Simulation summary

Within HSE06-D3(BJ)//r2SCAN+rVV10 with a ωB97M-V cluster correction, the reaction O-H* + O-GeMe3* → (O)2GeMe2* + CH4 (later ligand exchange; following O-H* + GeMe4 → O-GeMe3* + CH4; the grafted Ge is bonded to one O of the surface) on amorphous SiO2 with 4.1 OH per nm² (1.45 nm² cell) (remark: r2SCAN+rVV10 missed its lab check on barriers; one patch of a glass that a learned potential made) is found to have an energy barrier of 2.30 eV and a ΔE‡_rev (adsorbed products → TS) of 2.60 eV.